Calculated properties

ReP3 (Pnma), (001) surface, 10.3 Å film / DFT (PBE) / γ_surf 1.8 J/m2
zinc-blende GaSb (F-43m), (110) surface, 4.4 Å film / DFT (r2SCAN) / γ_surf 0.5 J/m2
SiWN2(11-20) (#156), 8.7 Å film / MACE-MPA-0 (machine-learned potential) / γ_surf 1.8 J/m2
Pb3Sn2SeTe4(100) (#107), 8.9 Å film / PET-OMAD-S (machine-learned potential) / γ_surf 0.3 J/m2
Ni3Al4 (C2/m), (001) surface, 4.6 Å film / DFT (PBE) / γ_surf 1.3 J/m2
corundum-type indium oxide(10-11), 9.2 Å film / PET-OMAD-S (machine-learned potential) / γ_surf 1.6 J/m2
cubic Mo4GaSe8(001), 10.1 Å film / MACE-MPA-0 (machine-learned potential) / γ_surf 0.4 J/m2
GeAlAsSe (P4/mmm), (110) surface, 10.9 Å film / optB88-vdW (remark: doubtful: it includes the strain energy of another functional's geometry) / γ_surf 0.4 J/m2
Hg2Mg3S4Se(11-20) (#160), 4.1 Å film / RPBE / γ_surf 0.3 J/m2
CuPt-ordered GaAlAs2 (R3m), (11-20) surface, 14.0 Å film / DFT (PBEsol) / γ_surf 0.8 J/m2
ordered W0.5Mo0.5(001) (#74), 17.8 Å film / DFT (LDA) (remark: doubtful: it includes the strain energy of another functional's geometry) / γ_surf 3.4 J/m2
PdSn (Pnma), (010) surface, 8.0 Å film / DFT (LDA) (remark: doubtful: it includes the strain energy of another functional's geometry) / γ_surf 1.4 J/m2
PdNi (C2/m), (001) surface, 4.3 Å film / DFT (LDA) (remark: doubtful: it includes the strain energy of another functional's geometry) / γ_surf 2.4 J/m2
zinc-blende magnesium selenide(110) (#216), 8.4 Å film / rSCAN / γ_surf 0.5 J/m2
t-zirconia(100), 12.7 Å film / DFT (LDA) (remark: doubtful: it includes the strain energy of another functional's geometry) / γ_surf 1.6 J/m2 [experiment: ZrO2 (tetragonal, P42/nmc): mean surface energy = 0.9 J/m² (powder, nanostructure, surface enthalpy, nanocrystalline, area from XRD crystallite size, oxide melt solution calorimetry)]
CoPdSi2(100) (#4), 9.3 Å film / DFT (PBEsol) (remark: doubtful: it includes the strain energy of another functional's geometry) / γ_surf 1.2 J/m2